Computed values

r²SCAN ΔSCF predicts that an O atom (neighbours Ga at 1.80 Å (which has 4 O), Zn at 1.92 Å (4 O), In at 2.16 Å (5 O); 3.18 Å from the defect) at an O vacancy holding one H (charge +1; as H on metal; the missing O was bonded to 2 In, 1 Ga and 1 Zn; nearest metals Ga at 1.8 Å, Zn at 2.0 Å, In at 2.5 Å, In at 3.1 Å and In at 3.7 Å) in low-density a-InGaZnO₄ (ρ = 5.24 g/cm³) (remark: not checked against measurements; a learned potential made the glass; without the cell's charged background, about 0.2 eV higher per unit of positive charge) has an O 1s BE shift vs. mean O BE of the defect-free film of -0.87 eV.
HSE06 ΔSCF on r²SCAN+rVV10 geometries gives a surface Si atom (bonded to 3 Si, and to Si of the adsorbate; 0.3 Å below the adsorbate-free surface's top heavy atom) beside reacted Si2Cl6 (split into Cl5Si2 (on Si) and Cl (on Si)) on clean Si(100)-p(2×2) surface with asymmetric dimers (adsorbed at an areal density of 0.85/nm²) (remark: its lab check passed, but had no case like this; other products may be lower) an EB(Si 2p3/2) (adsorbate-free surface E_vac = 0, calibrated to one experimental line) of 104.62 eV and a ΔEB(Si 2p3/2) relative to the substrate line of 0.32 eV.
rev-vdW-DF2 predicts that an atomic I adsorbate on the Si-terminated HfSi(210) slab (bulk lattice parameters b < c < a) has a nearest surface Hf distance from adsorbate I of 2.77 Å.
r²SCAN+rVV10 predicts that the reaction NH3(g) → NH2* + H* (dissociative adsorption; NH2 goes to the Si atom and H to the C atom) at two bonded surface atoms (bare Si and bare C) on 4H-SiC (11-20) surface with the remaining sites H-covered (1.07 nm² supercell) (remark: not checked against measurements) has a pre-reaction adsorption energy, negative when bound of -1.55 eV and an energy of the product relative to the separated reactants of -3.47 eV.
r²SCAN with HSE06 band edges predicts that a Ta interstitial defect in rhombohedral yttrium oxyfluoride (remark: a lower state may be missing; a further charge may be stable) has a highest stable charge state of 5 e and a lowest stable charge state of 0.00 e.
TASK gives 6R-CaSi2 in R-3m (remark: not checked against measurements) a G/A (ballistic) across (0001) of 0.0846 ×10¹⁵ S/m², a G/A (ballistic) across (10-10) of 0.160 ×10¹⁵ S/m², a G/A (ballistic) across (11-20) of 0.159 ×10¹⁵ S/m², a G/A (ballistic) across (10-11) of 0.161 ×10¹⁵ S/m² and a ballistic conductance per area, mean over all planes of 0.144 ×10¹⁵ S/m².
ωB97M-V//ωB97X-D3(BJ) gives the gas-phase dissociation Rh(hfac)(C2H4)⁻ → Rh(C2H4) + hfac⁻ (hfac: hexafluoroacetylacetonato) (remark: not checked against measurements) a ΔE_diss(0 K) of 1.52 eV.
r²SCAN with HSE06 band edges predicts that a Ru interstitial defect in diamond (carbon) (remark: a lower state may be missing; not converged with the cell's size; less sure for a partly filled d or f shell; the host's gap may be too narrow) has a donor level (+/0) above Ev of 2.45 eV, a donor level (+/0) below Ec of 2.84 eV, an acceptor level (0/−) above Ev of 3.77 eV and an acceptor level (0/−) below Ec of 1.53 eV.
PBE0-D3(BJ)//ωB97X-D3(BJ) gives the gas-phase protolysis Ni(CH2CHCH2)Cp + HCl → NiCpCl + CH3CHCH2 (remark: the same calculation in ωB97M-V missed its lab check on activation energies) a 298 K activation enthalpy for the triplet channel measured from the separated-reactant asymptote of 63.3 kJ mol⁻¹.
r2SCAN meta-GGA predicts that Ga-site Al paired with interstitial Ga in monoclinic gallium oxide (+1 charge state, on the gallium site with 4 oxygen neighbors between 1.84 and 1.87 Å) has a mean net Bader charge of 2 gallium atoms located 3.3 Å from the center of the defect (algebraically higher of 2 site types there) of 2.00 e, a mean Bader charge per atom for 2 O atoms lying 3.7 Å from the defect center of -1.30 e, a mean Bader charge per atom for 2 Ga atoms lying 3.8 Å from the defect center of 1.90 e, a mean Bader charge per atom for 4 O atoms lying 4.2 Å from the defect center of -1.30 e, a Bader charge of one Ga atom 4.2 Å from the defect center of 2.00 e and a Bader charge of one O atom 5.6 Å from the defect center of -1.31 e.
transition-state theory with Eckart tunneling on PBE0-D3(BJ)//ωB97X-D3(BJ) predicts that the gas-phase oxidative addition MoCp2 + NH3 → MoH(NH2)Cp2 (remark: the same calculation in ωB97M-V missed its lab check on rates; needs a change of spin, so may be far slower; may be far slower at low pressure) has a log10 of the high-pressure-limit rate constant (cm³ molecule⁻¹ s⁻¹) for the singlet pathway at 100 °C of -23.7, a log10 of the high-pressure-limit rate constant (cm³ molecule⁻¹ s⁻¹) for the singlet pathway at 200 °C of -21.8, a log10 of the high-pressure-limit rate constant (cm³ molecule⁻¹ s⁻¹) for the singlet pathway at 300 °C of -20.4 and a log10 of the high-pressure-limit rate constant (cm³ molecule⁻¹ s⁻¹) for the singlet pathway at 400 °C of -19.4.
HSE06 hybrid DFT predicts that interstitial H diffusion in gallium phosphide (path: the lowest for long-range travel, charge -1) (remark: not checked against measurements) has a lowest eigenvalue of the saddle-point elastic dipole tensor relative to the orientation-averaged ground state (positive for lattice expansion) of -5.6 eV, a second-largest eigenvalue of the migration dipole tensor P_sad − ⟨Pgs⟩, ground state averaged over its orientations, positive sign for dilation of 2.5 eV and a maximum eigenvalue of the elastic dipole difference P_saddle − ⟨Pgs⟩, with ⟨ ⟩ the average over orientations (positive = expansive) of 2.5 eV.
r²SCAN+rVV10//rev-vdW-DF2 gives the reaction SiBr2* → SiBr* + Br* on Si-terminated tetragonal MoSi2(112) (remark: the same calculation in rev-vdW-DF2 missed its lab check) an energy barrier for the surface reaction from the adsorbed initial state of 0.21 eV and an apparent activation energy relative to the gas-phase reactant of -2.36 eV.
r²SCAN+rVV10 predicts that Hf₀.₅Zr₀.₅O₂ (polar orthorhombic Pca2₁) doped with Sc on 6.25% of the cation sublattice and charge-balanced by vacancies on 1.56% of O sites ((111) growth plane, -2% biaxial strain, disorder represented by a single quasi-random Hf₁₅Zr₁₅Sc₂O₆₃ supercell) has an ECN of O of 3.4 and a mean bond length of oxygen atoms of 2.120 Å.
HSE06 on r²SCAN+rVV10 geometries predicts that antipolar orthorhombic (Pbca) ZrO2 with La on 6.25% of the cation sites and compensating vacancies on 1.56% of the O sites, with the dopants filling adjacent cation planes in turn, normal to the polar phase's b axis (Zr₃₀La₂O₆₃ periodic cell, no epitaxial constraint, relaxed lattice) (remark: not checked against measurements) has an E_HOMO − E_HOMO(polar Pca2_1 phase), anion-aligned of -0.04 eV and a conduction band edge relative to that of the polar Pca21 phase, with levels aligned at the anions of 0.16 eV.
r²SCAN+rVV10 predicts that the reaction Zr* + 4 F* + HNMe2(g) → ZrF3(NMe2)(g) + HF(g) at the added Zr atom (originally bonded to 6 F) on β-ZrF4(100) with one added ZrF4 unit (1.54 nm² cell) (remark: this method missed its lab check on which materials etch) has an energy change of the overall reaction per etched atom of 3.16 eV.
r²SCAN+rVV10 predicts that near-interfacial V_O in an amorphous HfO₂/InGaZn₄O₇ bilayer, both layers amorphous (1.8 Å into the amorphous InGaZn4O7 from interface 1, total charge 0, reaction: the O vacancy + H2 → 2 H on its cations) (remark: one path at one site in one model; not checked against measurements) has an energy of the final state with respect to the neutral site plus free H₂ of 0.19 eV.
scalar-relativistic LDA predicts that an isolated neutral Cr–Tc atom pair (lowest-energy state found, zero impact parameter, as a function of c.m. collision energy) (remark: not checked against measurements) has a classical turning point at 1 eV of 1.442 Å, a classical turning point at 3 eV of 1.405 Å, a classical turning point at 10 eV of 1.317 Å, a classical turning point at 30 eV of 1.181 Å, a classical turning point at 100 eV of 0.983 Å and a classical turning point at 300 eV of 0.791 Å.
r2SCAN meta-GGA gives an excess La atom in non-crystalline Si₃N₄ (q = +3 e, Fermi level in mid-gap, arithmetic mean over the global-minimum sites of the cells) (remark: not checked against measurements; a learned potential made the glass; the guest binds to a flaw of the glass in some cells) a formation energy in the La-rich limit (bulk La reference) of -0.56 eV and an incorporation energy relative to an isolated La atom of -4.49 eV.
LAK on r²SCAN geometries predicts that an In atom (bonded to 5 O; 3.14 Å from the defect) at interstitial H (charge -1; as a hydroxyl; nearest metals In at 2.5 Å, In at 2.5 Å, In at 2.8 Å, In at 3.0 Å and In at 3.1 Å) in amorphous indium gallium oxide with an atomic In:Ga ratio of 3:1 (remark: such values missed their lab check, which had only other elements; a learned potential made the glass; it may ionize in a larger cell; metals trap two of the electrons, and in HSE06 such forms are almost never as stable as charge +1; includes a lasting rearrangement of the glass) has a C_Q (e²qQ/h) of ¹¹⁵In of 288 MHz.
r2SCAN meta-GGA predicts that an H atom (neighbours Zn at 1.74 Å (which has 4 O); nearest O at 2.26 and 2.46 Å) at interstitial H (charge 0; as H on metal; nearest metals Zn at 1.7 Å, In at 2.5 Å, Zn at 3.1 Å, In at 3.1 Å and In at 3.3 Å) in amorphous mixed oxide of indium, gallium and zinc in the atomic proportions 5:1:6 (remark: a learned potential made the glass; the structure isn't a minimum in HSE06; this form is never the stable one in HSE06) has an isotropic hyperfine constant A_iso of ¹H of 811 MHz, a ¹H A-tensor principal value (smallest by absolute value) of 808 MHz, a principal hyperfine parameter Aii of ¹H (second largest in magnitude) of 810 MHz and a ¹H HFCC (largest-magnitude principal component) of 814 MHz.
r2SCAN meta-GGA gives an O atom (bonded to 1 In and 2 Zn; 3.45 Å from the defect) at an O vacancy holding one H (charge +1; as H on metal; the missing O was bonded to 1 In and 2 Zn; nearest metals In at 1.8 Å, Zn at 2.1 Å, Zn at 2.7 Å, In at 3.6 Å and In at 3.6 Å) in amorphous indium zinc oxide with an atomic In:Zn ratio of 5:1 (remark: such values missed their lab check; a learned potential made the glass) a ¹⁷O NMR quadrupolar coupling parameter C_Q of 5.48 MHz and a quadrupolar asymmetry of 0.11.
DD-RSH-CAM predicts that a Cu interstitial defect in ceria (CeO₂) (remark: a lower state may be missing; a further charge may be stable; this method missed its lab check) has a lowest stable charge state of 0.00 e.
B3LYP-D4/C-PCM with 12 explicit outer waters gives the aqueous [MoF₅(H₂O)] complex (octahedral, S = 1/2) an average molybdenum–fluorine bond length of 1.893 Å, a mean Mo–O(aqua) distance of 1.970 Å, a number of solute–outer water hydrogen bonds with the solute as donor of 2 and a number of hydrogen bonds accepted from outer-sphere water molecules of 1.